Relaxed structures from a DFT study of As at the Σ3 (111)[1-10] symmetric tilt grain boundary in bcc Mo

They can include metastable forms and reference structures, such as a clean host or a free molecule. Learned potentials proposed many of the starting structures, and made any amorphous part.

A slab (AsMo119), relaxed in r2SCAN with the first 20 atoms held:
120
Lattice="8.9117 0 0 4.4559 7.7178 0 0 0 39.11" pbc="T T F"
Mo 5.629 3.098 18.113
Mo 10.085 3.098 18.113
Mo 7.857 6.957 18.113
Mo 12.313 6.957 18.113
Mo 1.177 0.522 18.783
Mo 5.633 0.522 18.783
Mo 3.405 4.381 18.783
Mo 7.861 4.381 18.783
Mo 3.335 1.945 20.019
Mo 7.791 1.945 20.019
Mo 5.563 5.804 20.019
Mo 10.019 5.804 20.019
Mo 1.04 0.786 21.205
Mo 5.496 0.786 21.205
Mo 3.268 4.644 21.205
Mo 7.724 4.644 21.205
Mo 5.498 3.351 21.928
Mo 9.954 3.351 21.928
Mo 7.726 7.21 21.928
Mo 12.182 7.21 21.928
Mo 3.405 1.798 6.501
Mo 7.861 1.798 6.501
Mo 5.633 5.657 6.501
Mo 10.088 5.657 6.501
Mo 5.633 3.089 7.222
Mo 10.089 3.089 7.222
Mo 7.861 6.948 7.222
Mo 12.317 6.948 7.222
Mo 1.177 0.515 7.931
Mo 5.633 0.515 7.931
Mo 3.405 4.374 7.931
Mo 7.861 4.374 7.931
Mo 3.405 1.803 8.952
Mo 7.861 1.803 8.952
Mo 5.633 5.662 8.952
Mo 10.089 5.662 8.953
Mo 5.633 3.089 9.84
Mo 10.089 3.089 9.84
Mo 7.861 6.947 9.84
Mo 12.317 6.947 9.84
Mo 1.177 0.518 10.788
Mo 5.633 0.518 10.788
Mo 3.405 4.377 10.788
Mo 7.861 4.377 10.788
Mo 3.405 1.805 11.69
Mo 7.862 1.805 11.69
Mo 5.633 5.664 11.69
Mo 10.089 5.664 11.69
Mo 5.634 3.088 12.614
Mo 10.09 3.088 12.614
Mo 7.862 6.947 12.614
Mo 12.318 6.947 12.614
Mo 1.178 0.516 13.509
Mo 5.634 0.516 13.509
Mo 3.406 4.375 13.509
Mo 7.862 4.374 13.509
Mo 3.406 1.801 14.42
Mo 7.862 1.801 14.42
Mo 5.635 5.659 14.42
Mo 10.09 5.659 14.42
Mo 5.635 3.089 15.319
Mo 10.091 3.089 15.32
Mo 7.863 6.948 15.319
Mo 12.319 6.948 15.319
Mo 1.176 0.524 16.22
Mo 5.631 0.524 16.221
Mo 3.404 4.383 16.221
Mo 7.859 4.383 16.221
Mo 3.407 1.801 17.153
Mo 7.863 1.802 17.153
Mo 5.635 5.661 17.153
Mo 10.091 5.661 17.153
Mo 3.263 2.072 22.86
Mo 7.724 2.072 22.86
Mo 5.494 5.935 22.862
Mo 9.95 5.932 22.864
Mo 1.042 0.781 23.797
Mo 5.498 0.779 23.794
Mo 3.268 4.641 23.794
Mo 7.727 4.641 23.793
Mo 5.494 3.357 24.669
Mo 9.95 3.355 24.683
Mo 7.719 7.22 24.684
Mo 12.181 7.22 24.684
Mo 3.269 2.073 25.579
Mo 7.719 2.073 25.579
Mo 5.494 5.926 25.579
Mo 9.95 5.929 25.585
Mo 1.039 0.784 26.507
Mo 5.495 0.785 26.495
Mo 3.268 4.642 26.494
Mo 7.722 4.642 26.494
Mo 5.495 3.356 27.395
Mo 9.951 3.356 27.406
Mo 7.722 7.216 27.406
Mo 12.18 7.216 27.406
Mo 3.269 2.073 28.337
Mo 7.72 2.073 28.337
Mo 5.495 5.927 28.336
Mo 9.951 5.93 28.336
Mo 7.737 4.65 29.249
Mo 3.253 4.65 29.25
Mo 1.039 0.783 29.273
Mo 5.495 0.767 29.252
Mo 5.495 3.356 30.059
Mo 9.951 3.348 30.163
Mo 7.714 7.219 30.161
Mo 12.187 7.219 30.161
Mo 3.277 2.072 31.116
Mo 7.713 2.072 31.115
Mo 5.496 5.913 31.119
Mo 9.951 5.929 31.09
Mo 1.039 0.785 31.889
Mo 5.495 0.756 31.87
Mo 3.246 4.653 31.868
Mo 7.744 4.652 31.868
Mo 9.951 3.355 32.621
Mo 7.722 7.21 32.62
Mo 12.18 7.21 32.619
As 5.494 3.355 32.654

A slab (AsMo119), relaxed in r2SCAN with the first 20 atoms held:
120
Lattice="8.9117 0 0 4.4559 7.7178 0 0 0 39.11" pbc="T T F"
Mo 5.629 3.098 18.113
Mo 10.085 3.098 18.113
Mo 7.857 6.957 18.113
Mo 12.313 6.957 18.113
Mo 1.177 0.522 18.783
Mo 5.633 0.522 18.783
Mo 3.405 4.381 18.783
Mo 7.861 4.381 18.783
Mo 3.335 1.945 20.019
Mo 7.791 1.945 20.019
Mo 5.563 5.804 20.019
Mo 10.019 5.804 20.019
Mo 1.04 0.786 21.205
Mo 5.496 0.786 21.205
Mo 3.268 4.644 21.205
Mo 7.724 4.644 21.205
Mo 5.498 3.351 21.928
Mo 9.954 3.351 21.928
Mo 7.726 7.21 21.928
Mo 12.182 7.21 21.928
Mo 3.36 1.776 6.541
Mo 7.903 1.778 6.542
Mo 10.088 5.661 6.505
Mo 5.633 5.699 6.551
As 5.631 3.078 7.053
Mo 10.088 3.09 7.225
Mo 7.861 6.946 7.225
Mo 12.317 6.947 7.225
Mo 1.176 0.517 7.902
Mo 5.633 0.509 7.962
Mo 3.402 4.377 7.959
Mo 7.863 4.376 7.958
Mo 10.089 5.662 8.95
Mo 3.415 1.81 8.983
Mo 7.852 1.81 8.984
Mo 5.633 5.657 8.99
Mo 5.633 3.091 9.89
Mo 10.089 3.091 9.855
Mo 7.861 6.95 9.856
Mo 12.317 6.95 9.856
Mo 1.178 0.52 10.76
Mo 5.633 0.515 10.786
Mo 3.402 4.38 10.785
Mo 7.865 4.381 10.785
Mo 3.402 1.804 11.709
Mo 7.865 1.804 11.709
Mo 5.633 5.668 11.71
Mo 10.089 5.664 11.688
Mo 5.634 3.091 12.599
Mo 10.09 3.084 12.615
Mo 7.856 6.952 12.615
Mo 12.324 6.952 12.615
Mo 1.178 0.517 13.518
Mo 5.634 0.518 13.518
Mo 3.406 4.376 13.518
Mo 7.862 4.376 13.518
Mo 3.412 1.805 14.417
Mo 7.857 1.805 14.418
Mo 5.634 5.655 14.418
Mo 10.09 5.661 14.416
Mo 5.635 3.09 15.339
Mo 10.091 3.088 15.329
Mo 7.862 6.95 15.327
Mo 12.319 6.95 15.327
Mo 1.176 0.525 16.22
Mo 5.632 0.522 16.221
Mo 3.402 4.384 16.221
Mo 7.861 4.384 16.221
Mo 3.405 1.8 17.163
Mo 7.864 1.8 17.163
Mo 5.635 5.663 17.162
Mo 10.091 5.661 17.158
Mo 3.266 2.073 22.865
Mo 7.722 2.073 22.865
Mo 5.494 5.933 22.865
Mo 9.95 5.933 22.865
Mo 1.042 0.782 23.8
Mo 5.498 0.782 23.8
Mo 3.27 4.641 23.8
Mo 7.726 4.641 23.8
Mo 5.494 3.359 24.684
Mo 9.95 3.359 24.684
Mo 7.722 7.218 24.684
Mo 12.177 7.218 24.684
Mo 3.266 2.071 25.587
Mo 7.722 2.071 25.588
Mo 5.494 5.93 25.587
Mo 9.95 5.93 25.587
Mo 1.039 0.783 26.494
Mo 5.495 0.783 26.494
Mo 3.267 4.642 26.494
Mo 7.723 4.642 26.494
Mo 5.495 3.358 27.411
Mo 9.951 3.358 27.411
Mo 7.723 7.217 27.411
Mo 12.179 7.217 27.411
Mo 3.267 2.072 28.324
Mo 7.723 2.072 28.324
Mo 5.495 5.931 28.324
Mo 9.95 5.931 28.324
Mo 1.039 0.783 29.259
Mo 5.495 0.783 29.259
Mo 3.267 4.641 29.259
Mo 7.723 4.641 29.259
Mo 5.495 3.356 30.152
Mo 9.951 3.356 30.152
Mo 7.723 7.215 30.152
Mo 12.179 7.215 30.152
Mo 3.267 2.066 31.159
Mo 7.723 2.066 31.159
Mo 5.495 5.925 31.159
Mo 9.951 5.925 31.159
Mo 1.039 0.782 31.882
Mo 5.495 0.782 31.882
Mo 3.267 4.641 31.882
Mo 7.723 4.641 31.882
Mo 5.495 3.349 32.606
Mo 9.951 3.35 32.606
Mo 7.723 7.208 32.606
Mo 12.179 7.208 32.606
